First-principles data

Formula; Case; Theory; Remark; Result
manganese at the coincidence-lattice interface of molybdenum (110) with the titanium-terminated (111) face of TiN; substituting on the most open Mo site, one solute atom per 0.98 nm², matched at 14:13 surface cells, rotated by 0.8°, TiN strained by 0.2% and -2.7%; DFT (r2SCAN); "not checked against measurements; an idealized interface, with no sites tried inside the TiN"; segregation energy from substitutional solution in bulk molybdenum (negative when the solute is bound) -0.01 eV
Ta at the Σ5 (310)/[001] symmetric tilt GB in body-centred cubic Mo; 1 solute atom per 0.78 nm²; RPBE; the same calculation in r2SCAN missed its lab check; E_seg,min (from a bulk Mo substitutional site, negative if bound) 0.01 eV